Computed values

1. gaseous hexamethyldisilazane (SiMe3(NHSiMe3)), N atom (bonded to H and 2 Si), free molecule: r2SCAN+rVV10 interatomic distance between bonded N and H atoms 1.01 angstrom, interatomic distance between bonded N and Si atoms 1.73 angstrom
2. (101) surface of α-cristobalite SiO₂ with a single-silanol density of 4.9 nm⁻², N atom (in CH4Cl2HfN; bonded to H, C and Hf; accepting an H bond from O) of the adsorbed product of the step O-HfCl3* + MeNH2 → O-HfCl2(NHMe)* + HCl (earlier: HfCl4 binds at O-H and loses Cl as HCl), adsorption density 0.61 nm⁻²: r2SCAN+rVV10 (remark: the product may have lower forms) interatomic distance between bonded N and H atoms 1.02 angstrom, interatomic distance between bonded N and C atoms 1.47 angstrom, interatomic distance between bonded N and Hf atoms 2.05 angstrom, H···A hydrogen-bond length (accepted from O) 1.83 angstrom, height above the topmost non-hydrogen atom of the adsorbate-free surface 1.6 angstrom
3. pristine NiAl(110), N atom (bonded to 2 H and N, and to Al of the surface) of intact adsorbed N2H4, adsorption density 1.08 nm⁻²: r2SCAN+rVV10 interatomic distance between bonded N and H atoms 1.02 angstrom, length of the N–N bond 1.47 angstrom, adsorbate–surface N–Al bond length 2.06 angstrom, height above the topmost non-hydrogen atom of the adsorbate-free surface 2.2 angstrom
4. hydroxylated monoclinic HfO2(-111), with 2.3 terminal OH and 2.3 bridging OH per nm², N atom (bonded to H, C and N; donating an H bond to O) of intact adsorbed 1,2,4-triazole, coverage 0.76 per nm²: r2SCAN+rVV10 interatomic distance between bonded N and H atoms 1.03 angstrom, interatomic distance between bonded N and C atoms 1.33 angstrom, length of the N–N bond 1.35 angstrom, H···O distance as donor D in D–H···O 1.83 angstrom, height above the topmost non-hydrogen atom of the adsorbate-free surface 1.0 angstrom
5. clean Si-Co-Si trilayer-terminated CoSi₂(111), N atom (bonded to 2 H and C, and to Si of the surface) of intact adsorbed MeNH2, adsorption density 0.91 nm⁻²: r2SCAN+rVV10 interatomic distance between bonded N and H atoms 1.02 angstrom, interatomic distance between bonded N and C atoms 1.49 angstrom, adsorbate–surface N–Si bond length 1.94 angstrom, height above the topmost non-hydrogen atom of the adsorbate-free surface 1.8 angstrom
6. bare, unpassivated (001) surface of the C54 polymorph of TiSi₂, N atom (bonded to H, C and N, and to Ti of the surface) of intact adsorbed benzotriazole, adsorption density 0.64 nm⁻²: r2SCAN+rVV10 (remark: the thin slab distorts; the surface is metastable, as it has a lower form) interatomic distance between bonded N and H atoms 1.02 angstrom, interatomic distance between bonded N and C atoms 1.43 angstrom, length of the N–N bond 1.51 angstrom, adsorbate–surface N–Ti bond length 2.28 angstrom, height above the topmost non-hydrogen atom of the adsorbate-free surface 2.1 angstrom
7. Ir(111), with a quarter layer of O in fcc hollows (2×2), N atom (in C6H19N3Si; bonded to H, 2 C and Si) of reacted SiH(NMe2)3 (rearranged), coverage 0.98 per nm²: r2SCAN+rVV10 (remark: other products may be lower) interatomic distance between bonded N and H atoms 1.08 angstrom, minimum bond distance r_min(N–C) 1.48 angstrom, N-C bond length (max) 1.49 angstrom, interatomic distance between bonded N and Si atoms 1.87 angstrom, height above the topmost non-hydrogen atom of the adsorbate-free surface 1.8 angstrom
8. bare cubic TaN(100), distorted, N atom (bonded to 2 H, and to 2 Ta of the surface) of intact adsorbed NH2, coverage 0.65 per nm²: r2SCAN+rVV10 (remark: the thin slab distorts; the surface is metastable, as it has a lower form) interatomic distance between bonded N and H atoms 1.01 angstrom, adsorbate–surface N–Ta bond length 2.26 angstrom, height above the topmost non-hydrogen atom of the adsorbate-free surface 1.3 angstrom
9. β-Si₃N₄(0001) surface with 6.0 NH₂ and 6.0 NH groups per nm², N atom (in C2H7AlN; bonded to 2 H and Al; accepting 3 H bonds from N) of the adsorbed product of the step N-AlEt2* + NH3 → N-AlEt(NH2)* + C2H6 (earlier: AlEt3 monomer binds at N-H and loses Et as C2H6), adsorption density 0.67 nm⁻²: r2SCAN+rVV10 (remark: the product may have lower forms) interatomic distance between bonded N and H atoms 1.02 angstrom, interatomic distance between bonded N and Al atoms 1.87 angstrom, smallest hydrogen–acceptor separation in hydrogen bonds donated to this atom by nitrogen 1.92 angstrom, height above the topmost non-hydrogen atom of the adsorbate-free surface 0.8 angstrom
10. pristine GaN(101̄0), surface N atom (bonded to H and 3 Ga; level with the adsorbate-free surface's top heavy atom) beside reacted acetylacetone (enol) (split into C5H7O2 (on Ga) and H (on N)), adsorption density 1.01 nm⁻²: r2SCAN+rVV10 (remark: other products may be lower) interatomic distance between bonded N and H atoms 1.02 angstrom, minimum bond distance r_min(N–Ga) 1.93 angstrom, N-Ga bond length (max) 1.96 angstrom
11. gaseous ethylmethylamine (HNEtMe), N atom (bonded to H and 2 C), free molecule: r2SCAN+rVV10 interatomic distance between bonded N and H atoms 1.01 angstrom, interatomic distance between bonded N and C atoms 1.45 angstrom